Simulation summary

According to r2SCAN+rVV10, the reaction Ru(EtCp)2 → C14H17Ru* + H* (by C-H scission; Ru(EtCp)2 = bis(ethylcyclopentadienyl)ruthenium) at a full inhibitor layer of bis(dimethylamino)dimethylsilane (bound by SiMe2(NMe2)2 → SiC6H17N2* + ½ H2; 1.9 per nm²), less one molecule per cell, on Ru (0001), bare (1.57 nm² supercell) (remark: an unconfirmed saddle) has a length of the reacting C–H bond in the transition-state structure of 1.43 Å, a length of the reacting H–Ru bond in the transition-state structure of 1.72 Å and a length of the reacting C–Ru bond in the transition-state structure of 2.21 Å.
According to r2SCAN+rVV10, the reaction Ru(EtCp)2 → C14H17Ru* + H* (by C-H scission; Ru(EtCp)2 = bis(ethylcyclopentadienyl)ruthenium) at a full inhibitor layer of diethyl sulfide (bound by Et2S → C4H9S* + ½ H2; 2.7 per nm²) on Cu (111), bare (1.48 nm² supercell) (remark: an unconfirmed saddle; the inhibitors move aside, over an unknown barrier) has a length of the reacting C–H bond in the transition-state structure of 1.72 Å, a length of the reacting H–Cu bond in the transition-state structure of 1.77 Å and a length of the reacting C–Cu bond in the transition-state structure of 2.15 Å.
At the r2SCAN+rVV10 level, the reaction HfCp(NMe2)3 → C11H22HfN3* + H* (by C-H scission; HfCp(NMe2)3 = (cyclopentadienyl)tris(dimethylamido)hafnium) at a full inhibitor layer of acetic acid (bound by AcOH → C2H3O2* + ½ H2; 7.4 per nm²), less one molecule per cell, on bare W(110) (1.48 nm² cell) shows a length of the reacting C–H bond in the transition-state structure of 1.93 Å, a length of the reacting H–W bond in the transition-state structure of 1.93 Å and a length of the reacting C–W bond in the transition-state structure of 3.75 Å.
According to r2SCAN+rVV10, the reaction Mo(PhEt)2 → C16H19Mo* + H* (by C-H scission; Mo(PhEt)2 = bis(ethylbenzene)molybdenum) at a full inhibitor layer of pyridine (bound by pyridine → C5H4N* + ½ H2; 4.6 per nm²), less one molecule per cell, on Mo (110), bare (1.54 nm² supercell) (remark: a spectator ligand has slipped on or left its metal) has a length of the reacting C–H bond in the transition-state structure of 1.48 Å, a length of the reacting H–Mo bond in the transition-state structure of 1.85 Å and a length of the reacting C–Mo bond in the transition-state structure of 2.33 Å.